Simulation summary

Crystal, Case, Functional, Remark, Transition level above valence band of Si0.25Ge0.75 (0/-1) [eV]
a Si vacancy near the interface of SiO2 on relaxed Si0.25Ge0.75(001), "2.4 Å into the Si0.25Ge0.75 from interface 1, at a site bonded to 2 Ge + 2 Si", r²SCAN, one site in one model; includes a wider rearrangement of the stack; the same calculation in HSE06 missed its lab check, 0.06